Simulation summary

According to r2SCAN+rVV10, Li7Pb2 [Cmmm, no. 65] has a density of states within about 0.4 eV of the Fermi level of 0.169 states/eV per atom. According to r2SCAN+rVV10, a Ga substitutional on Pt (next to 6 Se) in Pt3S2Se4 [P-3m1, no. 164] (1 of 12 replaced) has a density of states within about 0.4 eV of the Fermi level of 0.159 states/eV per atom. At the DFT (PBEsol) level, a Te substitutional on Cl in TiOHCl [Pmm2, no. 25] (x_Te = 25%) shows a density of states within about 0.4 eV of the Fermi level of 0.461 states/eV per atom, a spin polarisation near the Fermi level of 20.62 %, a net spin moment of the cell of 4.438 μB and a largest spin moment on one atom of 0.952 μB. At the DFT (PBEsol) level, a neutral Ba vacancy in BaAu2 [P6/mmm, no. 191] (36-site supercell) shows a density of states within about 0.4 eV of the Fermi level of 0.284 states/eV per atom.